Q: What does DFT (r2SCAN) give for KLiCuF$_6$ (C2/m, No. 12)?
A: The mean Bader charge on potassium atoms is 0.92 e, the mean Bader charge on lithium atoms is 0.92 e, the mean Bader charge on copper atoms is 1.80 e and the mean Bader charge on fluorine atoms is -0.61 e.

Q: What does r²SCAN+rVV10 give for Ba$_9$S$_2$Br$_{14}$ (P$\bar{3}$, No. 147)?
A: The electric field gradient V$_{zz}$ at S is 0.72 ×10²¹ V/m², the η$_Q$(S) is 0.00, the modulus of the sulfur nuclear quadrupole coupling e²Qq/h is 1.21 MHz and the frequency of the uppermost S NQR line is 0.604 MHz.

Task: estimate the DFT (r2SCAN) result for Y4ZnN2S (P-6m2).
Answer: interband part of Im ε(ω) at a photon energy of 0.5 eV 19, interband part of Im ε(ω) at a photon energy of 0.75 eV 23, interband part of Im ε(ω) at a photon energy of 1 eV 36, interband part of Im ε(ω) at a photon energy of 1.25 eV 19, interband part of Im ε(ω) at a photon energy of 1.5 eV 7.8 and interband part of Im ε(ω) at a photon energy of 2 eV 5.9

Task: estimate the r²SCAN+rVV10 result for Cs3EuP2S8 (#4).
Answer: density of states at the Fermi level 0.38 per eV per atom

Q: What does r²SCAN+SOC give for Na3Y2RhO6 (C2/m)?
A: The valence-band spin splitting is 0.00 meV, the k-linear spin-splitting coefficient of the valence band is 0.00 eV Å, the conduction-band spin splitting is 0.00 meV and the spin-splitting coefficient α for conduction electrons is 0.00 eV Å.

Task: estimate the DFT (r2SCAN) result for DyCoSn2 (P-1) (remark: 4f moments left out).
Answer: logarithmic volume derivative of the magnetic moment 2.05 and B 77.1 GPa

Q: What does DFT (r2SCAN) give for Sc$_2$CoPtC (P4/mmm, No. 123)?
A: The modulus of the cobalt nuclear quadrupole coupling e²Qq/h is 132 MHz, the frequency of the uppermost Co NQR line is 28.3 MHz, the electric field gradient V$_{zz}$ at C is -1.85 ×10²¹ V/m² and the η$_Q$(C) is 0.00.

Task: estimate the DFT (r2SCAN) result for Ac5Nb2O12 (C2/m).
Answer: Nb spin moment magnitude (with SOC) 0.21 Bohr magnetons

Q: What does DFT (r2SCAN) give for SrAg$_2$ZnGa (Imm2, No. 44)?
A: The bandwidth of hyperbolic dispersion is 0.00 eV and the average interband ε₂ between 800 and 2500 nm is 36.

Task: estimate the DFT (r2SCAN) result for La$_2$NiPd$_3$Al$_2$ (P3m1, No. 156).
Answer: interband part of Im ε(ω) at a photon energy of 0.5 eV 82, interband part of Im ε(ω) at a photon energy of 0.75 eV 42, interband part of Im ε(ω) at a photon energy of 1 eV 25, interband part of Im ε(ω) at a photon energy of 1.25 eV 14, interband part of Im ε(ω) at a photon energy of 1.5 eV 12 and interband part of Im ε(ω) at a photon energy of 2 eV 13

Q: What does DFT (r2SCAN) give for Y$_4$NiTe (Pnma, No. 62)?
A: The density of states at the Fermi level is 0.59 per eV per atom.

Task: estimate the r²SCAN+U result for InWOF$_2$ (P4/mmm, No. 123).
Answer: theoretical band gap 0.47 eV

Task: estimate the r²SCAN+rVV10 result for Mg$_3$HgBr$_8$ (R$\bar{3}$m, No. 166).
Answer: shortest Mg–Br bond length 2.68 angstrom and shortest Hg–Br bond length 2.80 angstrom

Task: estimate the r²SCAN+SOC result for BaZn$_2$As$_2$ (Fddd, No. 70).
Answer: valence-band spin splitting 0.00 meV, k-linear spin-splitting coefficient of the valence band 0.00 eV Å, conduction-band spin splitting 0.00 meV and spin-splitting coefficient α for conduction electrons 0.00 eV Å

Q: What does r²SCAN+rVV10 give for RbSmGeSe$_4$ (P2$_1$2$_1$2$_1$, No. 19)?
A: The shortest Ge–Se bond length is 2.32 angstrom, the shortest Sm–Se bond length is 2.95 angstrom and the shortest Rb–Se bond length is 3.36 angstrom.

Q: What does DFT (r2SCAN) give for Cr$_3$Pt (Pm$\bar{3}$n, No. 223)?
A: The Cr 3d orbital occupancy per atom is 5.0, the occupied Cr 3d band center relative to the Fermi level is -2.09 eV, the Pt 5d orbital occupancy per atom is 8.9 and the occupied Pt 5d band center relative to the Fermi level is -4.12 eV.

Q: What does DFT (r2SCAN) give for TiFeCo2 (P4/mmm)?
A: The interband part of Im ε(ω) at a photon energy of 0.5 eV is 21, the interband part of Im ε(ω) at a photon energy of 0.75 eV is 16, the interband part of Im ε(ω) at a photon energy of 1 eV is 12, the interband part of Im ε(ω) at a photon energy of 1.25 eV is 14, the interband part of Im ε(ω) at a photon energy of 1.5 eV is 19 and the interband part of Im ε(ω) at a photon energy of 2 eV is 28.

Q: What does DFT (r2SCAN) give for CaHfNi$_{10}$ (Pmmm, No. 47)?
A: The E$_{form}$ is -0.17 eV per atom.

Q: What does r²SCAN+U give for RbCr(SO$_4$)$_2$ (P$\bar{3}$, No. 147)?
A: The Curie point temperature is 3.7 K, the T$_{ord}$ (mean field) is 7.7 K, the Weiss constant θ is 7.7 K and the magnon band width is 2.0 meV.

Q: What does GW (G0W0 from HSE06) give for Hg$_2$ZnSe$_3$ (Cc, No. 9)?
A: The theoretical band gap is 0.77 eV.

Q: What does DFT (r2SCAN) give for VWCoIr (Pmmm)?
A: The Co spin moment magnitude (with SOC) is 1.03 Bohr magnetons.

Task: estimate the DFT (r2SCAN) result for Sc$_2$VFe$_3$ (P6$_3$/mmc, No. 194).
Answer: smallest iron–iron separation d$_{min}$ 2.47 angstrom, shortest V–Fe bond length 2.54 angstrom and shortest Sc–Fe bond length 2.93 angstrom

Q: What does DFT (r2SCAN) give for RuMo$_2$Se$_4$ (P1, No. 1)?
A: The hole mass 16° off [011] is 1.8 m_0, the effective mass of holes at 3° to the a-axis is 1.8 m_0 and the hole mass 16° off [01$\bar{1}$] is 2.5 m_0.

Task: estimate the DFT (r2SCAN) result for Pd$_5$Bi (Cmmm, No. 65).
Answer: theoretical SOC-corrected band gap 0.00 eV